We ran HSEsol on Nb7CoLi24O32 (Cm) and found that its density is 4.05 g/cm³ and its formation energy ΔEcp relative to the most competing phases is 27 meV per atom.
We ran r2SCAN on V2B (I4/m) (no spin) and found that its density is 5.99 g/cm³, its cohesive energy (E_coh) is 5.79 eV/atom and its density of states at the Fermi level is 0.605 per eV per atom.
Experiment gives Te2SeO7 (Pmn21) a density of 4.82 g/cm³ (directly measured density, not X-ray). When Te2SeO7 (Pmn21) is calculated with r2SCAN+D4, the density is 4.86 g/cm³ and the formation energy ΔEcp relative to the most competing phases is 32 meV per atom.
When Ta5Si3N (P63/mcm) is calculated with PBEsol, the density is 13.07 g/cm³, the formation energy ΔEcp relative to the most competing phases is 18 meV per atom and the density of states at the Fermi level is 0.35 per eV per atom.